Crystal & Symmetry & System & Theory & Remark & ΔE$_{sub}$ [eV] \\
\hline
pyrite-type PdN2 & Pa-3 & S substituting for N, 1 in 32 & r2SCAN meta-GGA & doubtful & -0.27 \\